Calculated properties

* CaRhSi (P4/nmm): BLYP (remark: without LO-TO splitting) highest Γ-point phonon frequency 314 cm^-1
* TaWN2 (Pmn2_1): DFT-r2SCAN unit cell dimension a 3.082 angstrom, b-axis length 5.164 angstrom, length of lattice vector c 6.200 angstrom, density 13.22 g/cm3, average nearest-neighbour interatomic distance 1.974 angstrom